We ran PET-OMAD-S (machine-learned potential) on La4RhAg2In (R-3m) and found that its E_f is -0.54 eV per atom. We ran PET-OMat-S (machine-learned potential) on MoReSe6Ti (#8) (remark: doubtful: it includes the strain energy of another functional's geometry) and found that its E_f is -0.66 eV per atom. When Ba2O9Sn3Sr (#65) is calculated with SevenNet-0 (machine-learned potential), the E_f is -2.22 eV per atom. We ran GGA-PBEsol on Al3B3P4As2 (P3m1) and found that its E_f is -0.15 eV per atom. When P4Pb2SiSn (#82) is calculated with HSE, the E_f is 0.06 eV per atom. We ran r²SCAN on As2Ga3InN2 (#160) and found that its E_f is -0.05 eV per atom. We ran r²SCAN on BaO8P2Pb2 (#160) and found that its E_f is -2.48 eV per atom. When Hf2Mn (#139) is calculated with rMS-RPBEl, the E_f is -0.07 eV per atom. When CdSeTe3Zn3 (#38) is calculated with GGA-PBEsol, the E_f is -0.41 eV per atom. We ran GGA-PBEsol on Mo3RuCN (Imm2) and found that its E_f is -0.15 eV per atom. We ran DFT-LDA on AlGaN2 (#156) (P3m1 order with 12% unlike pairs) (remark: doubtful: it includes the strain energy of another functional's geometry) and found that its E_f is -1.29 eV per atom. When CrNi6Al (P4/mmm) is calculated with AM05 (remark: doubtful: it includes the strain energy of another functional's geometry), the E_f is -0.26 eV per atom. We ran RPA@r2SCAN on InSbO4 (Cmmm) and found that its E_f is -1.71 eV per atom. When BeN2Pb (#122) is calculated with DFT-LDA, the E_f is -0.16 eV per atom. When AgMgPt3Si (#160) is calculated with GGA-PBEsol, the E_f is -0.60 eV per atom. We ran GGA-PBEsol on NSiZr3 (#63) and found that its E_f is -1.31 eV per atom.